According to DFT (r2SCAN), an O atom (neighbours Ga at 1.82 Å (which has 4 O), Zn at 2.01 Å (4 O), In at 2.06 Å (4 O); 2.95 Å from the defect) at an O vacancy (charge +1; the missing O was bonded to 3 In and 1 Ga; nearest metals In at 2.1 Å, In at 2.2 Å, In at 2.3 Å, Ga at 2.3 Å and Ga at 3.3 Å) in amorphous InGaZnO4 (remark: not checked against measurements; a learned potential made the glass; it may ionize in a larger cell; this form is never the stable one in HSE06) has an isotropic hyperfine interaction constant of the ¹⁷O nucleus of -34.0 MHz, a smallest-magnitude ¹⁷O A-tensor principal component of -25.9 MHz, a ¹⁷O hyperfine tensor eigenvalue of second-largest magnitude of -26.1 MHz and a largest-magnitude ¹⁷O A-tensor principal component of -49.9 MHz.